Compound	Case	Theory	Remark	Result
the aqueous cleavage of the Si-Ge bond of Si(OH)3-GeH3 (a cluster model of SiGe) by HF2⁻	3 further explicit waters, etchant at 1 mol/L, associative path	r2SCAN-D4/SMD//B3LYP-D4	this method missed its lab check; the change with temperature is unreliable; ωB97M-V's barriers for Ge and SiGe are far above those from measured etch rates	log₁₀(k_TST/s⁻¹) per bond (80 °C, [etchant] = 1 M) 5.7
rutile TiO2 supercell (16 formula units) containing 2 interstitial H plus 1 Ba substituting for Ti	most stable configuration found, fully relaxed cell, P1 symmetry, parent rutile axes a ≤ b, monodomain response at 0 K and fixed strain	r2SCAN+rVV10 with PBEsol's Born charges and ε∞	this method missed its lab check; the rutile cell is partly reconstructed; the rutile cell can't hold a distortion that may lower it; the cell is polar, so this may be a frozen ferroelectric's response; undoped rutile TiO2 comes out much too soft	min. principal dielectric constant (static) 49.3; intermediate principal static dielectric constant 105; static relative permittivity εr (maximum principal value) 160
bare Ru(0001)	TaCl5 adsorbed on a full inhibitor layer of aniline (bound by aniline → C6H6N* + ½ H2; 1.9 per nm²), less one molecule per cell,, 1.57 nm² cell	optB88-vdW//r2SCAN+rVV10	not checked against measurements	molecular adsorption energy, E(surface + molecule) − E(surface) − E(molecule) -3.51 eV
O interstitial in a TiN(001)/amorphous SiO2/TiN(001) stack with 1.7 additional O per nm²	electrode side of interface 1, 2.2 Å from the interface, 8.6×10¹³ /cm²	LAK	one site in one model; the defect moves or rebonds away from this site	atoms-in-molecules (AIM) net charge on the oxygen atom -1.45 e
bare wurtzite ZnO(10-10)	ordered monolayer of the thiol C4H10S (R-SH → RS* + H*, R = butyl, H* on a surface anion)	rev-vdW-DF2	this kind of calculation missed its lab check	most stable coverage by energy per molecule (among 2.98, 3.98 and 4.47) 2.98 molecules/nm²
gas-phase reaction GaH3 + H2S → GaH2(SH) + H2	-	ωB97M(2)//PBE0-D3(BJ)	not checked against measurements; the barrier from the reactants' complex may be much higher	one-step enthalpic barrier at 298 K, measured from the isolated reactants 38.2 kJ/mol
HfF4 (100) surface	reaction Hf* + F* + H(Me2amd)(g) → Hf(Me2amd)* + HF(g) (Me2amd = N,N'-dimethylacetamidinate) at a top Hf atom (originally bonded to 6 F), surface area of 1.52 nm² per cell	rev-vdW-DF2//r2SCAN+rVV10	not checked against measurements	reaction energy of the ligand uptake step -0.31 eV
gaseous In(OSiH3)⁻	doublet, anion of: (siloxo)indium	ωB97X-D3(BJ)	-	net atomic charge of indium in the Hirshfeld scheme -0.36 e; Hirshfeld charge on the siloxo ligand -0.64 e; In Hirshfeld spin population 0.91; Hirshfeld spin population on the siloxo ligand 0.09
3-atom Ru cluster on bare Si0.5Ge0.5(100), with buckled dimers (p(2×2))	most stable isomer identified, with any surface reaction	r2SCAN+rVV10	may include a change of the surface itself; an atom lies within the surface; it reacts with the surface, and a lower structure may well be missing	min. d(Ru–Ru), intracluster 2.91 angstrom; nearest-neighbour distance to surface Si 2.30 angstrom; sum of the Hirshfeld spin moments of the cluster atoms 0.0 Bohr magnetons; adhesion energy relative to the free cluster frozen in its supported geometry (positive = bound) 15.38 eV
t-phase HfO2 (space group P42/nmc) with 6.25 cation% Al and 6.25 cation% P	zero stress, one Hf28Al2P2O64 special quasirandom structure (SQS)	r2SCAN+rVV10	not checked against measurements; the tetragonal cell is distorted, and is tetragonal only on average	shortest pseudocubic lattice parameter 5.014 angstrom; median of the three pseudocubic lattice parameters 5.046 angstrom; long-axis lattice parameter of the pseudocubic cell 5.180 angstrom
gaseous MoF2Cl⁺	triplet, cation of: chlorodifluoromolybdenum	ωB97M-V//ωB97X-D3(BJ)	the singlet is spin-contaminated, so the true gap is probably about twice this	electronic energy of the singlet state with respect to the triplet state 0.28 eV
a-InGaZnO4 at a low density of 4.75 g/cm³	Zn atom (bonded to 4 O; 2.89 Å from the defect) at interstitial H (charge -1; as a hydroxyl; nearest metals Zn at 2.3 Å, In at 2.6 Å, In at 2.7 Å, In at 2.8 Å and Ga at 2.9 Å)	r2SCAN meta-GGA	such values missed their lab check; a learned potential made the glass; metals trap two of the electrons, and in HSE06 such forms are almost never as stable as charge +1; includes a lasting rearrangement of the glass	C_Q (e²qQ/h) of ⁶⁷Zn -18.3 MHz; ηQ 0.52